Simulation summary

PBEsol (partly with r2SCAN force constants) + T-matrix and Boltzmann transport gives the Pt_Ga defect in ZnInGaO4 (R3m) (1×10²⁰ cm⁻³ of off-center platinum in the -1 charge state, ordered host model, no scattering by free electrons or holes) (remark: the same calculation in r2SCAN missed its lab check on dopants that give free carriers; the real, disordered material conducts heat much less well) a mean rate of pure mass-difference scattering of phonons by defects at 0.5 THz of 0.022 ns⁻¹, a mean rate of pure mass-difference scattering of phonons by defects at 1 THz of 0.40 ns⁻¹, a mean rate of pure mass-difference scattering of phonons by defects at 1.5 THz of 2.8 ns⁻¹, a mean rate of pure mass-difference scattering of phonons by defects at 2 THz of 11 ns⁻¹, a mean rate of pure mass-difference scattering of phonons by defects at 3 THz of 29 ns⁻¹ and a mean rate of pure mass-difference scattering of phonons by defects at 4 THz of 36 ns⁻¹.